We ran r2SCAN on a Ga atom (with a share of the trapped electrons; neighbours O at 1.84, 1.92 and 2.01 Å; nearest metal In at 2.61 Å; 2.63 Å from the defect) at interstitial H (charge -1; as a hydroxyl; nearest metals Ga at 2.5 Å, Ga at 2.6 Å, In at 2.8 Å, Ga at 2.8 Å and Ga at 3.6 Å) in amorphous In-Ga-Zn-O (In:Ga:Zn = 1:4:1) (remark: a learned potential made the glass; metals trap two of the electrons, and in HSE06 such forms are almost never as stable as charge +1) and found that its increase in s-electron count within the atomic sphere relative to the same atom without the defect is 0.15. We ran r2SCAN on a Ga atom (with a share of the trapped electrons; neighbours O at 1.85, 1.85 and 1.91 Å; nearest metal Zn at 2.72 Å; 1.6 Å from the defect) at an O vacancy (charge 0; the missing O was bonded to 1 In, 1 Ga and 1 Zn; nearest metals Ga at 1.6 Å, In at 1.6 Å, Zn at 2.0 Å, In at 3.3 Å and Zn at 3.4 Å) in amorphous In-Ga-Zn-O (In:Ga:Zn = 2:1:2) (remark: a learned potential made the glass) and found that its increase in s-electron count within the atomic sphere relative to the same atom without the defect is 0.06. We ran r2SCAN on a Ga atom (with a share of the trapped electrons; neighbours O at 1.88, 1.89 and 1.95 Å; nearest metal Ga at 2.41 Å; 2.83 Å from the defect) at interstitial H (charge -1; as a hydroxyl; nearest metals Ga at 2.4 Å, Ga at 2.6 Å, Ga at 2.8 Å, Ga at 2.8 Å and Ga at 2.9 Å) in Ga2O3 in the amorphous state (remark: a learned potential made the glass; metals trap two of the electrons) and found that its increase in s-electron count within the atomic sphere relative to the same atom without the defect is 0.11. When a Zn atom (with a share of the trapped electrons; neighbours O at 2.05, 2.11, 2.11 and 2.33 Å; nearest metal Ga at 2.41 Å; 5.27 Å from the defect) at interstitial H (charge -1; as a hydroxyl; nearest metals Ga at 2.3 Å, In at 2.6 Å, In at 2.8 Å, In at 2.8 Å and Ga at 3.0 Å) in amorphous In-Ga-Zn oxide (In:Ga:Zn = 3:1:2) is calculated with r2SCAN (remark: a learned potential made the glass; it may ionize in a larger cell; metals trap two of the electrons, and in HSE06 such forms are almost never as stable as charge +1), the increase in s-electron count within the atomic sphere relative to the same atom without the defect is 0.09. When an In atom (with a share of the trapped electrons; neighbours O at 2.10, 2.18, 2.21 and 2.39 Å; nearest metal In at 2.92 Å; 1.88 Å from the defect) at an O vacancy (charge 0; the missing O was bonded to 4 In; nearest metals In at 1.9 Å, In at 2.2 Å, In at 2.3 Å, In at 2.7 Å and In at 3.9 Å) in amorphous In-Ga-Zn-O (In:Ga:Zn = 4:1:1) is calculated with r2SCAN (remark: a learned potential made the glass), the increase in s-electron count within the atomic sphere relative to the same atom without the defect is 0.10. When an In atom (with a share of the trapped electrons; neighbours O at 2.12, 2.14, 2.16 and 2.45 Å; nearest metal Zn at 2.75 Å; 3.15 Å from the defect) at interstitial H (charge -1; as a hydroxyl; nearest metals Zn at 2.4 Å, Zn at 2.4 Å, Ga at 2.8 Å, In at 2.9 Å and Ga at 3.0 Å) in amorphous In-Ga-Zn oxide (In:Ga:Zn = 2:1:1) is calculated with r2SCAN (remark: a learned potential made the glass; it may ionize in a larger cell; metals trap two of the electrons, and in HSE06 such forms are almost never as stable as charge +1), the increase in s-electron count within the atomic sphere relative to the same atom without the defect is 0.11. We ran r2SCAN on a Zn atom (with a share of the trapped electrons; neighbours O at 1.93, 2.00 and 2.12 Å; nearest metal Ga at 2.56 Å; 1.77 Å from the defect) at an O vacancy (charge 0; the missing O was bonded to 1 Ga and 2 Zn; nearest metals Ga at 1.5 Å, Zn at 1.8 Å, Zn at 2.1 Å, Ga at 2.8 Å and Ga at 3.3 Å) in amorphous Ga-Zn mixed oxide with a molar Ga-to-Zn ratio of 1:1 (remark: a learned potential made the glass) and found that its increase in s-electron count within the atomic sphere relative to the same atom without the defect is 0.06.